DFT results

- CdI2-type hafnium(IV) sulfide, nickel on the hafnium site: DD-RSH-CAM nearest-neighbor Ni-S distance (charge state 0) 2.41 angstrom, nickel displacement from the lattice site in the 0 charge state 0.17 angstrom, nearest-neighbor Ni-S distance (charge state -1) 2.43 angstrom, nickel displacement from the lattice site in the -1 charge state 0.00 angstrom, nearest-neighbor Ni-S distance (charge state -2) 2.53 angstrom, nickel displacement from the lattice site in the -2 charge state 0.00 angstrom
- zinc-blende ZnS, nickel on the zinc site: r2SCAN nearest-neighbor Ni-S distance (charge state 0) 2.29 angstrom, nickel displacement from the lattice site in the 0 charge state 0.11 angstrom, nearest-neighbor Ni-S distance (charge state -1) 2.27 angstrom, nickel displacement from the lattice site in the -1 charge state 0.05 angstrom